[BLYP] tetragonal Sr5IrSnN2 [P4/mmm] (remark: not the ground state): N(E) within ~0.4 eV of EF = 0.603 states/eV per atom, near-EF spin polarization = -7.17 %, highest spin moment of any atom = 0.814 Bohr magnetons